Calculated properties

amorphous phase of Ni30Al45O25, melt-quenched; DFT (PBEsol) (remark: its elements have begun to separate, so it may depend on the cell's size; a learned potential made the glass); volumetric mass density 4.51 g/cm^3
elementary step Rh(CH2CHCH2)(CO)2* → Rh(CH2CHCH)(CO)2* + H* on CH2CHCH2-covered Rh(211) with 1.9 preadsorbed CH2CHCH2 per nm², 1.07 nm² cell; harmonic transition-state theory on optB88-vdW//rev-vdW-DF2 (remark: the same calculation in rev-vdW-DF2 missed its lab check on clean surfaces' barriers; may be too fast, as any rise to the separated fragments isn't counted); log10 of the probability of reaction per impinging gas molecule at 300 °C, provided the layer does not block it 0.0
Ti diffusion along the coincidence interface of Mo(110) with Ti-terminated TiN(111), matched at 14:13 surface cells, rotated by 0.8°, TiN strained by 0.2% and -2.7%; DFT (PBEsol) (remark: the same calculation in r2SCAN missed its lab check; an idealized interface); energy of substitutional Ti relative to the lowest-energy Ti configuration there 0.00 eV; E(Ti_Mo + V_Mo pair) − E(most stable Ti state there) 2.87 eV
reconstructed m-HfO2(001) with S_O substitutions at 8.5 nm⁻², introduced after reconstruction of the bare surface, recoil ejection of HfS from the surface, kick along the outward normal to the group HfS as a whole with ligands that it shared with its neighbours, which has 2 Hf-O, 3 Hf-S and 1 S-Hf bonds to the surface and whose Hf lies 1.38 Å below the highest atom, 1.06 nm² cell at 0 K, one trajectory after a recoil of 15.58 eV, the departing fragment being the kicked atoms with any ligands that hung on them, less any that have broken away; r²SCAN molecular dynamics; fragment rise at 127.84 fs 3.53 Å; fragment rise at 154.84 fs 4.01 Å; fragment rise at 196.84 fs 4.53 Å; fragment rise at 238.84 fs 5.03 Å; fragment rise at 289.84 fs 5.53 Å
bare (010) facet of the β polymorph of Ga2O3, ordered monolayer of the thiol C6H6S (R-SH → RS* + H*, R = phenyl, H* on a surface anion), 1.46 molecules per nm², 1 per cell; rev-vdW-DF2 (remark: this kind of calculation missed its lab check; such tilts were far too large); chain tilt angle from the surface normal 57 °
non-crystalline Ga-Zn oxide of metal composition Ga:Zn = 1:2, O atom (neighbours Zn at 1.92 Å (which has 3 O), Zn at 1.98 Å (4 O), Zn at 1.99 Å (4 O), Zn at 2.04 Å (4 O)), defect-free, quenched sample 7, 1 eV broadening, energy scale calibrated to ZnO's measured peak; LAK with a full core hole on r²SCAN geometries (remark: not checked against measurements; a learned potential made the glass); O K-edge absorption cross section at the 1st of 3 peaks 1.25 Mb; O K-edge XAS peak cross-section (peak 2 of 3) 0.53 Mb; O K-edge absorption cross section at the 3rd of 3 peaks 0.55 Mb
h-BN, Be–Be defect pair (Be_B–Be_B), at the measured lattice, charge -1, spin 1/2, about C2 symmetry, nucleus: N with 1 B at 1.41 Å and 2 Be at 1.58 Å, with the most spin; hybrid DFT (HSE06); principal component of A(¹⁴N) with the smallest absolute value -17.7 MHz; ¹⁴N HFC principal value A_ii (second largest in magnitude) -18.5 MHz; largest-magnitude principal value of the ¹⁴N hyperfine tensor 86.8 MHz; core-polarization correction to the ¹⁴N Fermi-contact hyperfine coupling -34.1 MHz
wurtzite AlN in P63mc, B on Al's site next to Ga on Al's site, charge +1, spin 1/2, about C1 symmetry, nucleus: N with 4 Al at 1.87 to 1.90 Å, 2.9 Å from the atom with the most spin, the higher in isotropic coupling's size of 2 such; hybrid DFT (HSE06); principal component of A(¹⁴N) with the smallest absolute value 1.41 MHz; ¹⁴N HFC principal value A_ii (second largest in magnitude) 1.42 MHz; largest-magnitude principal value of the ¹⁴N hyperfine tensor 8.09 MHz; core-polarization correction to the ¹⁴N Fermi-contact hyperfine coupling -2.05 MHz
Si(100)-(2×1) with coadsorbed OH and H (one pair per dimer, all OH along one edge of the dimer row), band of the bend of SiH bonded to three Si (4 modes per cell) at the reacting site before the step O-H* + O-MoO2Cl* → (O)2MoO2* + HCl (earlier: MoO2Cl2 binds at O-H and loses Cl as HCl), 1.2 nm² cell; r²SCAN+rVV10; intensity-weighted mean harmonic frequency 616 cm⁻¹; ω_harm (D in place of H) 458 cm⁻¹
interphase-boundary diffusion of Hf along coincidence-matched Rh(111)/O-terminated α-quartz SiO2(0001), matched at 13:4 surface cells, rotated by 13.9°, SiO2 strained by -1.5% and -1.5%; DFT (r2SCAN) (remark: this method missed its lab check; an idealized interface; metastable, as the host can rebuild around the defect); E(Hf_Rh + V_Rh pair) − E(most stable Hf state there) 0.35 eV; excess energy of interstitial or interstitialcy Hf over the most favorable Hf state there 0.01 eV
C in Fd-3m, Mg on C's site next to O on C's site, charge +1, spin 3/2, about Cs symmetry, nucleus: C with 4 C at 1.52 to 1.55 Å, 4.74 Å from the atom with the most spin, mean of 4 alike; hybrid DFT (HSE06) (remark: the ground state is unsure); principal ¹³C hyperfine coupling constant of smallest magnitude 6.46 MHz; A(¹³C) principal value (second largest in magnitude) 6.58 MHz; principal ¹³C hyperfine coupling constant of largest magnitude 11.8 MHz; core-polarization contribution to the ¹³C isotropic hyperfine coupling constant -1.60 MHz
c-In2O3, C–H defect pair (C_O–H_i), charge 0, spin 1/2, about C1 symmetry, nucleus: O with 4 In at 2.15 to 2.24 Å, 2.94 Å from the atom with the most spin; r²SCAN on HSE06 geometries (remark: this charge is never the stable one; in a test radical the isotropic part was over 25% off the all-electron value); isotropic ¹⁷O hyperfine constant A_iso -38.5 MHz; electron–nuclear dipolar coupling constant T for ¹⁷O (A∥ = A_iso + 2T) -14.8 MHz
GaN(10-10) surface with one NH2 on every surface Ga atom and one H on every surface N atom, etch step *Ga + *NH + HF(g) + HF(g) → *Ga-F + *NH-H + HF(g) (HF splitting its H-F bond over Ga and NH, with a second HF as the proton's relay), 0.99 nm² cell; r²SCAN+rVV10; calculated initial thin-slab band gap including surface states 2.56 eV
NiSi2 in Fm-3m, No. 225, Sc diffusing by the vacancy mechanism, starting from Sc on Ni's site and a vacancy of Ni, whose lowest pair has Sc moved to Si's site; PBEsol on r²SCAN geometries (remark: not checked against measurements; the host rearranges differently round the pair and the lone vacancy); solute–vacancy binding energy (positive = attractive) 1.87 eV
one Cs adatom on free-standing monolayer 1T-PtSe2 with one Pt vacancy; HSE06+rVV10 on r²SCAN+rVV10 geometries (remark: the same calculation in r2SCAN+rVV10 missed its lab check; a much deeper state that heals the lattice may be missing); binding energy at the most stable site, relative to the free atom (positive = bound) 3.26 eV; most favorable site energy, adatom on the perfect sheet as reference -1.13 eV
amorphous SiO2 slab bearing 4.1 OH per square nanometer of surface, band of the rock of CH3 bonded to N (mixed with the rock of CH3 bonded to C; the higher in wavenumber of 2 such; 3 modes per cell) at the reacting site before the step O-H* + O-Hf(NEtMe)3* → (O)2Hf(NEtMe)2* + HNEtMe (earlier: Hf(NEtMe)4 binds at O-H and loses NEtMe as HNEtMe), 1.5 nm² cell; DFT (PBEsol) (remark: not checked against measurements; one small patch, and a learned potential made the glass); out-of-plane IR intensity per cell 13 km/mol
Si DB (back bonds: 2 Ge, 1 Si) near the HfO2/SiO2/Si0.75Ge0.25(001) interface (Si0.75Ge0.25 pseudomorphic to Si), 0.6 Å into the Si0.75Ge0.25 from interface 4, the lower (001) face of Si0.75Ge0.25 against SiO2, total charge 0, reaction: Si-F → bare Si + F in a nearby bond; HISS (remark: one path at one site in one model; more than one step, with one saddle converged; not checked against measurements); E_a (forward) 2.72 eV; activation energy of the reverse reaction 0.71 eV
reaction Mo(CH2CHCH2)Cp(CO)2* + O* → MoCp(CO)2* + CH2CH(CH2)O* on Mo(110) precovered with 4.6 O per nm², 1.75 nm² cell; rev-vdW-DF2 (remark: this method missed its lab check on clean surfaces' barriers; only an estimate, as no saddle converged); activation energy E_a (reference: reactants adsorbed separately) 1.88 eV
hydroxylated alpha-Al2O3 (0001) surface with 15.3 bridging OH groups per square nanometre, reaction O-H* + MgCp2 → O-Mg(C5H5)* + CpH (first ligand exchange), 1.37 nm² cell; RPBE//r²SCAN+rVV10 (remark: r2SCAN+rVV10 missed its lab check on barriers; a higher saddle may lie on the way; the path ends above the lowest product, and the step's own rise may be far lower); max(E_j − E_i) over all states i and later states j of the reaction path, including the desorbed state 0.92 eV
V_O–F complex near the a-ZrO2/a-Al2O3 interface, 0.1 Å into the amorphous Al2O3 from interface 1; DFT (r2SCAN) (remark: one site in one model; the defect moves or rebonds away from this site; not checked against measurements); detachment energy of fluorine as a free atom when the Fermi level lies at the conduction band edge of amorphous ZrO2 6.32 eV
NbSi2 in P6_222, No. 180, Rh diffusing by the vacancy mechanism, on Nb's site, paired with a vacancy of Nb; optB86b-vdW on r²SCAN geometries (remark: the same calculation in r2SCAN missed its lab check; an upper bound); activation energy for diffusion with a frozen-in vacancy concentration 4.42 eV
substitutional Mg on the Co site at the coincidence-site interface of Si-terminated CoSi2(111) and β-Si3N4(0001), one solute atom per 0.49 nm², matched at 4:1 surface cells, rotated by 0°, Si3N4 strained by -1.2% and -1.2%; DFT (r2SCAN) (remark: not checked against measurements; an idealized interface, with no sites tried inside the Si3N4; depends on the coverage, as the cell is narrow; the fracture surfaces are metastable; includes a transfer of charge that parted faces wouldn't have); free-surface segregation energy from its most stable form, off the lattice sites beside an empty Co site, in bulk CoSi2 (negative if bound) (solute on the Si3N4 fracture surface) -3.29 eV
SiCl4 adsorbed on Si-terminated MnP-type RhSi(011) (axes b < a < c) precovered with 7.6 Cl per nm², 1.58 nm² cell; optB88-vdW//rev-vdW-DF2 (remark: the same calculation in rev-vdW-DF2 missed its lab check on clean surfaces); adsorption energy (negative values indicate binding) -0.47 eV; adsorption energy relative to that on the clean surface (positive = destabilized) 0.09 eV
bare Ru(0001), band of the antisymmetric W-F stretch of F bonded to W (one mode per cell) at the reacting site before the step WF4* → WF3* + F* (earlier: WF6 dissociates at its bond to F, then the fragment gives F to the face), 1.0 nm² cell; r²SCAN+rVV10 (remark: not checked against measurements); out-of-plane IR intensity per cell 0.2 km/mol
amorphous InGaZnO4 slab bearing 6.9 OH per square nanometer of surface, band of the C-C stretch of CH3 bonded to C (mixed with the rock of CH3 bonded to C; skeletal bend at C bonded to three C and N; the highest in wavenumber of 4 such; 2 modes per cell) at the reacting site before the step O-SiH2(NHtBu)* + H2O → O-SiH2(OH)* + tBuNH2 (earlier: SiH2(NHtBu)2 binds at O-H and loses NHtBu as tBuNH2), 1.2 nm² cell; DFT (PBEsol) (remark: not checked against measurements; one small patch, and a learned potential made the glass; rough, from few k-points); IR intensity per cell summed over both in-plane directions 95 km/mol
adsorbate-free Ta(110), reaction MoF6 → MoF5* + F* (dissociative adsorption), 1.23 nm² cell; r²SCAN+rVV10 (remark: other bonds change too; the path was followed in a higher electronic state); change in zero-point energy from the separated reactants to the product -0.05 eV
Ta2Si in I4/mcm, No. 140, unsupported (100) film with a thickness of 0.41 nm, made, 4 atomic layers, both faces Si-terminated, 300 K, current along [010]; DFT (r2SCAN) (remark: not checked against measurements); width-normalized ballistic conductance 2.83 G₀/nm; area-specific ballistic conductance G_bal/A 0.533 ×10¹⁵ S/m²; ballistic conductance per unit area relative to bulk 1.30; electrical conductivity normalized to the bulk value for the same constant relaxation time 0.974
cubic Y2O3 in Ia-3, No. 206, N–N defect pair (N_O–N_O), charge +2, spin 1, about C2 symmetry, nucleus: O with 4 Y at 2.18 to 2.37 Å, 3.45 Å from the atom with the most spin, mean of 2 alike; hybrid DFT (HSE06); isotropic ¹⁷O hyperfine constant A_iso -0.49 MHz; electron–nuclear dipolar coupling constant T for ¹⁷O (A∥ = A_iso + 2T) -0.67 MHz; C_Q(¹⁷O) -1.09 MHz; η_EFG 0.71; ∫(ρ↑ − ρ↓) dV over the atom's Voronoi cell 0.013 electrons; p contribution to the site's PAW-sphere spin magnetisation 0.007 electrons
rhombohedral Sb2Te3 in R-3m, Sc on Sb's site, with the pure elements as reservoirs; rev-vdW-DF2 with HSE06 band edges (remark: an unsure finite-size correction; not checked against measurements); energy of defect formation with the Fermi level at the gap centre -2.69 eV; favoured charge state with the Fermi energy at the middle of the band gap 0.00 e
lone Co adatom on stepped Os(0001) at the B step (triangular microfacet); r²SCAN+rVV10 (remark: this method missed its lab check on barriers); E_a for hopping on the upper terrace 0.246 eV; step-edge diffusion barrier (hopping along the step's foot) 0.549 eV
the aqueous oxidation of the Ge-Si bond of GeH2F-SiH3 (a cluster model of SiGe) by H2O2, 3 further explicit waters, etchant at 1 mol/L, multistep oxidation; DLPNO-CCSD(T)/CBS//B3LYP-D4 plus ωB97M-V/SMD solvation (remark: this method missed its lab check; ωB97M-V's barriers for Ge and SiGe are far above those from measured etch rates); free energy of activation ΔG_act (25 °C, max. rise from reactants or any prior minimum) 116.2 kJ mol⁻¹; common logarithm of the transition-state theory (TST) rate per bond per second in 1 molar etchant at 25 °C -7.6
zinc-blende GaP in F-43m, Si on Ga's site next to a vacancy of Ga, charge 0, spin 1, about Cs symmetry, nucleus: P with 4 Ga at 2.36 to 2.38 Å, 3.85 Å from the atom with the most spin, mean of 2 alike; r²SCAN on HSE06 geometries; ∫(ρ↑ − ρ↓) dV over the atom's Voronoi cell 0.045 electrons